Computed values

ordered Si0.5Ge0.5 [#156] was studied in PET-MAD-S 1.6 (machine-learned potential), where its volume equals 21.4 Å³ per atom. Within PBE, ordered PbZnS0.5Se1.5 [#6] is found to have a formation enthalpy of -0.47 eV per atom. Within B3LYP, ordered Cd0.5Zn0.5O [#26] ([001] axis strained uniaxially by +3%) is found to have a theoretical E_g (direct) of 1.859 eV. Within PBE, Al5Sb4Bi [#160] is found to have a volume of 30.8 Å³ per atom. Within r²SCAN+rVV10, CeMg2 Laves phase is found to have a theoretical VBM–CBM gap of 0.00 eV. Experiment gives it a band gap of 0 eV (MgCu2 type, a metal, no gap). Ti5AlI2 [#139] ([001] axis strained uniaxially by -1%) was studied in LDA (remark: doubtful: the average over energy may be far from the value at the Fermi level itself, and can even change the other way), where its N(E) within ~0.2 eV of E_F equals 1.029 states/eV per atom. Within rVV10, Ag [#12] (-1.2% biaxial strain parallel to (001)) is found to have a N(E) within ~0.2 eV of E_F of 0.276 states/eV per atom, a mean Fermi velocity ⟨v_F⟩ of 13.90 10⁵ m/s, an E(ε) − E(0) of 1.465 meV/atom and a direction-averaged in-plane stress σ_ip (positive for tension) of -1.047 GPa. Within PBE, ZnSiN2 [#160] (-0.8% biaxial strain parallel to (0001)) is found to have a lowest zone-centre optic mode frequency (negative when imaginary) of 163.0 cm^-1. In3ScAl2N6 [#157] ([11-20] axis strained uniaxially by -2.4%) was studied in PBE (remark: doubtful), where its hole eff. mass (directional harmonic avg.) equals 0.503 m_0. Sn6S3Se2Te [P4/mmm] was studied in PET-MAD-S 1.6 (machine-learned potential), where its volume equals 27.1 Å³ per atom. SnGe [F-43m] was studied in LDA, where its bulk modulus B_0 equals 56 GPa. Within AM05, Pd3Cu [Pmmm] (remark: without LO-TO splitting) is found to have a top zone-centre optical mode of 231 cm^-1.